DFT results

YCo2B2 (space group I4/mmm) | RPBE + Boltzmann transport (remark: the same calculation in r2SCAN missed its lab check) | a-axis phonon-limited resistivity at 295 K 15.4 μΩ·cm | ρph along the c axis at 295 K 9.50 μΩ·cm | phonon-limited electrical resistivity at 295 K, averaged over directions 12.8 μΩ·cm
bare Co(0001), reaction MoO2Br2 → MoO2Br* + Br*, 0.84 nm² cell | r²SCAN+rVV10 | Bader net atomic charge of the reacting Co at the saddle point 0.13 e | Bader net atomic charge of the reacting Mo at the saddle point 1.65 e | Bader net atomic charge of the reacting Br at the saddle point -0.51 e
iPr-amd adsorbed on Si-terminated NiSi2(111), iPr-amd: N,N'-diisopropylacetamidinate | rev-vdW-DF2 | net Bader charge of the adsorbate -0.87 e | adsorption-induced work function change at a coverage of one adsorbate per 1.54 nm² -1.12 eV | highest harmonic vibrational frequency of the adsorbate 3124 cm-1
carbon (C) (space group Fd-3m, cubic), one-dimensional strain normal to (110), laterally clamped | DFT (r2SCAN) | stored elastic energy at 1.2% elongation 2.9 meV atom⁻¹ | stored elastic energy at 3% elongation 17.7 meV atom⁻¹ | stored elastic energy at 6% elongation 66.4 meV atom⁻¹ | stored elastic energy at 9% elongation 139.6 meV atom⁻¹ | stored elastic energy at 12% elongation 231.8 meV atom⁻¹ | stored elastic energy at 15% elongation 338.0 meV atom⁻¹
nickel monoaluminide (NiAl) (space group Pm-3m, cubic), isolated 0.74 nm thick (111) slab, 9-atomic-layer slab, Al termination on both surfaces, ordered O overlayer adsorbed on the upper one at a coverage of 7.1 atoms/nm² | RPBE on rescaled r²SCAN geometries | DOS(EF) normalised by the number of atoms in the conductor 0.342 states/(eV atom)
perovskite-structured KTaO3, orthorhombic Amm2 film, (001) epitaxy, isotropic in-plane strain +1%, pseudocubic b ≥ a | PBEsol on r²SCAN+rVV10 geometries (remark: not checked against measurements) | site-averaged aa component of the O Born effective charge tensor -3.17 e | average Born effective charge of O along the b axis -3.17 e | ⟨Z*cc⟩ of O -3.29 e
amorphous SiO2 of low density, one HF molecule, at one cell's lowest site, centred 2.54 Å from the nearest atom of the undisturbed glass, closest contact H to O 1.64 Å | PBE0-D3(BJ) on r²SCAN+rVV10 geometries (remark: not checked against measurements; the glass is a bond-switching model) | E_sol (vs. free gas, < 0 if bound) -0.41 eV
F-doped β-Ga2O3 (C2/m, 5.56% of O sites substituted, 3.2×10²¹ cm⁻³), uncharged dopants in a regular array, each next to 3 gallium atoms (1 in tetrahedral positions), r2SCAN lattice as before doping, mirror-only site symmetry, SOC ignored | TASK on r²SCAN geometries (remark: not checked against measurements; another form is close in energy, and other methods may prefer it) | EF − E_CBM of the pure host at equal electron concentration with a homogeneous compensating background charge 1.837 eV